## AgAl (space group R-3m), (11-20) surface, 10.4 Å film
DFT-PBE results
mean nearest-neighbour distance: 2.759 Å
distance between the top and bottom atomic planes of the slab: 8.833 Å
shortest interatomic contact: 2.698 Å

## wurtzite cadmium(II) selenide (10-10), 11.2 Å thick film
DFT-PBEsol results
mean nearest-neighbour distance: 2.590 Å
distance between the top and bottom atomic planes of the slab: 9.236 Å
shortest interatomic contact: 2.526 Å